First-principles data

| formula | symmetry | method | result | expt. |
|---|---|---|---|---|
| LiF | R3m | r2SCAN | theoretical density 2.31 g/cm³; cohesive energy (E_coh) 4.36 eV per atom | LiF (Fm-3m): density = 2650 kg/m³ (298 K), cohesive energy = 849 kJ/mol (298 K, enthalpy of atomization at 25 C) |
| orthorhombic MgAuAl | #62 | r2SCAN | theoretical density 7.64 g/cm³; signed distance to the hull of all other phases (positive above) -25 meV atom⁻¹; cohesive energy (E_coh) 3.43 eV per atom; D(EF) 0.32 per eV per atom | - |
| hexagonal ErBeSi | #194 | r2SCAN | theoretical density 6.68 g/cm³; signed distance to the hull of all other phases (positive above) -56 meV atom⁻¹; D(EF) 0.38 per eV per atom | - |
| tetragonal AcBe2Si2 | #139 | r2SCAN | theoretical density 5.81 g/cm³; cohesive energy (E_coh) 4.36 eV per atom; D(EF) 0.414 per eV per atom | - |
| tetragonal BaCu2Ge2 | #139 | PBE | theoretical density 6.63 g/cm³; signed distance to the hull of all other phases (positive above) 2 meV atom⁻¹; cohesive energy (E_coh) 3.61 eV per atom; D(EF) 0.39 per eV per atom | - |
| hexagonal LiYSi | #187 | r2SCAN | theoretical density 3.48 g/cm³; signed distance to the hull of all other phases (positive above) 145 meV atom⁻¹; cohesive energy (E_coh) 3.98 eV per atom; D(EF) 0.34 per eV per atom | - |
| monoclinic Li3Sc(BO3)2 | #14 | r2SCAN | theoretical density 2.65 g/cm³; cohesive energy (E_coh) 5.98 eV per atom | - |
| tetragonal MnOs | #123 | PBEsol | theoretical density 16.17 g/cm³; D(EF) 0.87 per eV per atom | - |